Calculated properties

[DFT-HSE06] KBiNb2O7 (P1): electronic permittivity = 3.98, lowest optical vibration at Γ = 54 cm⁻¹, highest vibration at Γ, with the longitudinal shift = 1002 cm⁻¹
[DFT-r2SCAN] BaGa2O3S (Imm2): electronic permittivity = 3.77, lowest optical vibration at Γ = 68 cm⁻¹, highest vibration at Γ, with the longitudinal shift = 809 cm⁻¹, mean frequency of the polar vibrations = 106 cm⁻¹
[DFT-r2SCAN] Ba2PN3 (Cmcm): electronic permittivity = 5.45, lowest optical vibration at Γ = 67 cm⁻¹, highest vibration at Γ, with the longitudinal shift = 1026 cm⁻¹, mean frequency of the polar vibrations = 186 cm⁻¹
[DFT-r2SCAN] Be3B2C4N4 (C2): electronic permittivity = 4.98
[DFT-r2SCAN] TlAsTe2 (P2/c): electronic permittivity = 25.24, lowest optical vibration at Γ = -2 cm⁻¹, highest vibration at Γ, with the longitudinal shift = 182 cm⁻¹
[DFT-r2SCAN] Rb2SiSb2 (Ibam): electronic permittivity = 6.59
[DFT-r2SCAN] TlPt2S3 (P6_3mc): electronic permittivity = 12.29
[DFT-HSE06] CsSb(OH)4 (C2): electronic permittivity = 2.75, lowest optical vibration at Γ = 42 cm⁻¹, highest vibration at Γ, with the longitudinal shift = 3730 cm⁻¹
[DFT-r2SCAN] CsZn2Cl5 (P31m): electronic permittivity = 2.83
[DFT-r2SCAN] CsCuO (Cmcm): electronic permittivity = 3.95
[DFT-r2SCAN] titanium azide trichloride (Cm): electronic permittivity = 3.98
[DFT-r2SCAN] Th2Si(P2O7)3 (P6_3/m): electronic permittivity = 2.52, lowest optical vibration at Γ = 35 cm⁻¹, highest vibration at Γ, with the longitudinal shift = 1286 cm⁻¹
[DFT-r2SCAN] silver sulfide iodide (R3): electronic permittivity = 7.38, lowest optical vibration at Γ = 34 cm⁻¹, highest vibration at Γ, with the longitudinal shift = 262 cm⁻¹, mean frequency of the polar vibrations = 61 cm⁻¹
[DFT-r2SCAN] TlAgTe (Pnma): electronic permittivity = 14.74, lowest optical vibration at Γ = 22 cm⁻¹, highest vibration at Γ, with the longitudinal shift = 128 cm⁻¹, mean frequency of the polar vibrations = 42 cm⁻¹
[DFT-r2SCAN] KSb4O6Br (P6/mmm): electronic permittivity = 3.76
[DFT-r2SCAN] KI3Cl2 (Cmcm): electronic permittivity = 3.88